Simulation summary

Within DFT-PBEsol, La1 Sc1 Zn2 (space group P4/mmm) is found to have a density of states within about 0.2 eV of the Fermi level of 1.029 states/eV per atom and a mean Fermi velocity of 2.752 10⁵ m/s. Within DFT-PBEsol, Ag5 Au1 (space group P-62m) is found to have a density of states within about 0.2 eV of the Fermi level of 0.291 states/eV per atom.